harmonic transition-state theory on RPBE//rev-vdW-DF2 gives the reaction Si2H6* → 2 SiH3* on Ir(111) precovered with 2.5 Me-amd per nm² (1.61 nm² cell, Me-amd: N,N'-dimethylacetamidinate) (remark: a bond is so stretched that an adsorbate may be little more than its pieces; the path may rise further; only an estimate, as no saddle converged) a log10 kb (s⁻¹ per site, unit coverages) at 300 °C of -24.7.